An O atom (bonded to 3 In; 3.40 Å from the defect) at interstitial H (charge -1; as a hydroxyl; nearest metals In at 2.5 Å, Zn at 2.5 Å, In at 2.8 Å, Ga at 2.9 Å and In at 3.0 Å) in low-density a-InGaZnO₄ (ρ = 4.75 g/cm³) was studied in HSE06 on r²SCAN geometries (remark: such values missed their lab check; a learned potential made the glass; metals trap two of the electrons, and in HSE06 such forms are almost never as stable as charge +1), where its oxygen-17 quadrupolar coupling C_Q equals 5.80 MHz.